Simulation summary

With HSE, we obtain for the neutral point defect V_Al (site 4 of 4) in In4Al4P7As [Pm] (32-atom simulation cell, with respect to the elemental phases) (remark: doubtful: it includes the strain energy of another functional's geometry) a formation energy of 5.48 eV.
With GGA-PBEsol, we obtain for a neutral Mo-on-Nb antisite (site 1 of 2) in TaNb3Mo4 [Pmmm] (32-atom cell, from the pure elements) a formation energy of 0.04 eV.
Calculations on the neutral point defect V_W (site 1 of 3) in W3ReS2Se6 [Pm] (24-atom simulation cell, with respect to the elemental phases) with vdW-DF3-opt1 (remark: doubtful: it includes the strain energy of another functional's geometry) yield a formation energy of 4.79 eV.
Calculations on a neutral Al vacancy (next to 5 As) in GaAl5N3As3 [P1] (24-atom cell, from the pure elements) with HSE (remark: doubtful: it includes the strain energy of another functional's geometry) yield a formation energy of 0.47 eV.